Simulation summary

- a-InGaZnO₄, O atom (bonded to 2 Ga and 2 Zn; to 2 Ga and 1 Zn without the defect; 3.10 Å from the defect) at an O vacancy holding two H (charge +2; as one H on metal and a hydroxyl; the missing O was bonded to 1 In, 1 Ga and 1 Zn; nearest metals Zn at 1.9 Å, Ga at 2.0 Å, In at 2.5 Å, Ga at 2.7 Å and Ga at 3.1 Å): LAK on r2SCAN geometries (remark: such values missed their lab check; a learned potential made the glass) ¹⁷O quadrupole coupling constant (C_Q) 2.02 MHz